crystal, space group, case, functional, remark, result
"In_Co in CoSi(100) (Co/Si-terminated, site depth 0.1 Å)", -, In relaxes off the site, rev-vdW-DF2, this method missed its lab check on pure metals, "E_seg (vs. equivalent site 4.3 Å deep, negative when this site is preferred) -3.91 eV"
Ti surface vacancy on FeB-structured TiSi(001) with mixed Si–Ti termination, -, "ideal cut, lowest-energy termination", RPBE + transition-state theory with r2SCAN vibrations, the same calculation in r2SCAN missed its lab check on pure metals' adatoms; uses lower magnetic states in which it wasn't relaxed; this ideal face wouldn't be stable in equilibrium, "log10 D of the defect itself, not weighted by its concentration, in cm²/s at 300 °C along [010] -16.0; log10 of the surface mass-transport diffusivity δD (cm³/s) at 100 °C along [010], stoichiometric crystal -41.3; log10 of the surface mass-transport diffusivity δD (cm³/s) at 300 °C along [010], stoichiometric crystal -29.9; log10 of the surface mass-transport diffusivity δD (cm³/s) at 400 °C along [010], stoichiometric crystal -26.8"
adsorbed NiI2 on Al/Ni-terminated NiAl(110), -, -, optB88-vdW//rev-vdW-DF2, the same calculation in rev-vdW-DF2 missed its lab check, ΔE_ads (negative for stable adsorption) -3.52 eV; formation energy referenced to solid Ni and gas-phase HI and H2 -2.79 eV
otherwise H-saturated Si(110), -, "reaction SiH3* → SiH* + H2(g) (elimination from an adsorbed fragment; the group's H leaves with one of its own H atoms) at two bonded surface atoms (Si-SiH3 and Si-H), 1.25 nm² cell", rev-vdW-DF2//r2SCAN+rVV10, not checked against measurements; the saddle covers only part of the step, "barrier height 1.97 eV; energetic span δE, max(E_j − E_i) with state j after state i, desorption included 1.97 eV"
Ge-I, -, "interstitial O atom paired with a substitutional C atom, at the measured lattice, charge 0, atom: O with 2 Ge at 1.77 to 1.80 Å, part of the defect", r²SCAN, -, ground-state Bader charge of O -1.22 e
the gas-phase dissociative ionization e⁻ + YCl3(SMe2) → YCl3 + Me2S⁺ + 2 e⁻, -, -, ωB97M-V//ωB97X-D3(BJ), not checked against measurements, thermodynamic threshold energy at 0 K 9.83 eV
clean Si0.25Ge0.75(001)-2×1, -, "band of the umbrella of SiH3 bonded to Si (one mode per cell) at the reacting site after the step Si2H6(g) → Si2H5* + H* (at the two atoms of one dimer (bare Si and bare Si)), 2.5 nm² cell", PBEsol, "not checked against measurements; the product may have lower forms; rough, from few k-points", "I_IR per cell (in-plane, x + y) 500 km/mol"
Al, Fm-3m, "free-standing 0.69 nm thick (111) film, 3 atomic layers, with 7.3 N atoms/nm² adsorbed in an ordered layer on the top face", PBEsol on rescaled r2SCAN geometries, not checked against measurements, "adsorption energy per N atom relative to ½ N2 (negative = bound, no ZPE) -1.19 eV"
reaction RuCp2(g) + 6 O3(g) → Ru(s) + 8 CO2(g) + 2 CO(g) + 5 H2(g), -, -, ωB97M-V with measured sublimation enthalpies, this method missed its lab check, heat of reaction at 298 K (ΔH) -47.89 eV
the reaction SiBrCl* → SiBr* + Cl* on Si/Ti-terminated C54-TiSi2(131) (axes a < b < c), -, -, rev-vdW-DF2, this method missed its lab check; the top lies below the separated reactants or products, reaction barrier measured from the adsorbed reactant 0.01 eV
free pair of neutral neon and aluminum atoms, -, "lowest electronic state found, relative to the separate atoms", scalar-relativistic LDA, not checked against measurements, interaction energy ΔE_int at 0.4 Å 629.3 eV; interaction energy ΔE_int at 0.45 Å 462.0 eV; interaction energy ΔE_int at 0.5 Å 350.7 eV; interaction energy ΔE_int at 0.6 Å 222.7 eV; interaction energy ΔE_int at 0.7 Å 146.1 eV; interaction energy ΔE_int at 0.8 Å 86.51 eV
gaseous Rh(acac)(cod)⁻, -, "anion of: (acetylacetonato)(1,5-cyclooctadiene)rhodium", ωB97M-V//ωB97X-D3(BJ), the ion is at best metastable, lowest-energy spin multiplicity 2
the first transition state in the aqueous cleavage of the Si-Cl bond of Si(OSiH3)(OH)2-Cl (a cluster model of SiO2 with leftover Cl) by acid hydrolysis with H3O⁺, -, "3 further explicit waters, etchant at 1 mol/L, associative path; at this point: Si-O forms", B3LYP-D4/C-PCM, -, internuclear distance of the scissile Si–Cl bond to the leaving group 2.145 Å; unsigned wavenumber of the imaginary mode 157 cm^-1; internuclear distance of the nascent Si–O bond 2.283 Å; forming bond–leaving group bond angle 178 °
amorphous SiO2 with 4.1 OH/nm², -, "reaction O-H* + Ru(EtCp)2 → O-Ru(EtCp)* + EtCpH (Ru(EtCp)2 = bis(ethylcyclopentadienyl)ruthenium) at a full inhibitor layer of acetic acid (bound by AcOH + OH* → C2H3O2* + H2O; 3.4 per nm²), 1.45 nm² cell, gas at 10 Pa", transition-state theory on r2SCAN+rVV10, not checked against measurements; one patch of a glass that a learned potential made; the slab has a lower form; with estimated vibrations, "log10 of the site-normalized net reaction rate in s⁻¹ at 150 °C, with competing channels neglected -28.4; log10 of the site-normalized net reaction rate in s⁻¹ at 250 °C, with competing channels neglected -23.6; log10 of the site-normalized net reaction rate in s⁻¹ at 350 °C, with competing channels neglected -20.3"
a-InZnO (In:Zn = 1:2), -, "O atom (bonded to 4 In; 3.68 Å from the defect) at interstitial H (charge -1; as a hydroxyl; nearest metals Zn at 2.3 Å, Zn at 2.4 Å, Zn at 2.5 Å, In at 2.8 Å and Zn at 3.0 Å)", HSE06 on r2SCAN geometries, "such values missed their lab check; a learned potential made the glass; metals trap two of the electrons, and in HSE06 such forms are almost never as stable as charge +1", nuclear quadrupole coupling constant C_Q of ¹⁷O 4.87 MHz
monoclinic HfO2(001) between TaN(001) electrodes, -, O atom (bonded to 2 Hf at 2.05 to 2.12 Å and 2 Ta at 2.27 to 2.49 Å; 1.8 Å into the monoclinic HfO2(001) from the electrode's outer plane) in a stack, LAK ΔSCF on r2SCAN geometries, "atoms' shifts narrowly missed their lab check; one small model of the interface; the stack has a lower, rebuilt form; the shift's zero is unsure by a few tenths of an eV", ΔBE(O 1s) vs. the mean in monoclinic HfO2(001) at 3–5.5 Å from the metal -0.28 eV
w-Al0.75Sc0.25N:Y with Y at 16.7% of cation sites, -, "(0001) film at -3% biaxial strain, one quasi-random Al28Sc12Y8N48 cell, lowest unconstrained path found for polarization reversal in 48 formula units", HSE06 on r2SCAN+rVV10 geometries, not checked against measurements, switching barrier E_b 45.5 meV per formula unit
Si2ON2, Cmc21, Ba on Si's site, HSE06, this charge state isn't settled, "d_min(Ba–O), q = +3 2.32 Å; Δr(Ba) from the lattice site, q = +3 2.36 Å; d_min(Ba–O), q = +2 2.33 Å; Δr(Ba) from the lattice site, q = +2 2.21 Å; d_min(Ba–O), q = +1 2.28 Å; Δr(Ba) from the lattice site, q = +1 2.09 Å"
CH3N(C)CH(O)CHN(C)CH3 adsorbed on Co(0001), -, -, RPBE//rev-vdW-DF2, the same calculation in rev-vdW-DF2 missed its lab check, "ΔE_form (ref. CH4(g), NH3(g), H2O(g), H2(g)) 10.91 eV"
amorphous InGaZnO_x (In/Ga/Zn molar ratio 1/3/2), -, "Zn atom (bonded to 4 O at 1.93 to 2.01 Å), defect-free, quenched sample 5", r2SCAN with semicore states, such values missed their lab check; a learned potential made the glass, ⁶⁷Zn NMR quadrupolar coupling parameter C_Q 12.3 MHz
InGaZnO4 with an amorphous structure, -, "In atom (bonded to 6 O; 2.60 Å from the defect) at interstitial H (charge +1; as a hydroxyl; nearest metals Zn at 2.3 Å, Zn at 2.3 Å, Zn at 2.5 Å, In at 2.6 Å and Ga at 2.9 Å)", r²SCAN, "not checked against measurements; a learned potential made the glass; without the cell's charged background, about 0.2 eV higher per unit of positive charge; with the core hole its sign may differ", In 1s XPS binding energy shift (initial-state approximation) referenced to the mean of all In sites in the defect-free film -0.12 eV; initial-state ΔBE(In 1s) vs. the same atom without the defect 0.24 eV
dissociative electron attachment to gas-phase Sn(OH)4 producing Sn(OH)3⁻ and OH, -, -, CCSD(T)//ωB97X-D3(BJ), not checked against measurements, thermodynamic threshold energy at 0 K 0.84 eV
a-InZnO (In:Zn = 5:1), -, "O atom (bonded to 3 In and 1 Zn; 3.21 Å from the defect) at an O vacancy holding one H (charge +1; as H on metal; the missing O was bonded to 4 In and 1 Zn; nearest metals Zn at 1.9 Å, In at 2.4 Å, In at 2.6 Å, In at 2.8 Å and In at 2.8 Å)", LAK on r2SCAN geometries, such values missed their lab check; a learned potential made the glass, nuclear quadrupole coupling constant C_Q of ¹⁷O -2.56 MHz
amorphous InGaZnO_x (In/Ga/Zn molar ratio 1/2/1), -, "O atom (bonded to 1 In, 1 Ga and 1 Zn; 3.22 Å from the defect) at interstitial H (charge -1; as H on metal; nearest metals Ga at 1.6 Å, Ga at 2.4 Å, Ga at 2.7 Å, Ga at 2.8 Å and Zn at 3.4 Å)", r²SCAN, "not checked against measurements; a learned potential made the glass; usually not the lowest form at this charge; without the cell's charged background, about 0.2 eV higher per unit of positive charge; with the core hole its sign may differ", O 1s XPS binding energy shift (initial-state approximation) referenced to the mean of all O sites in the defect-free film -0.23 eV; initial-state ΔBE(O 1s) vs. the same atom without the defect 0.06 eV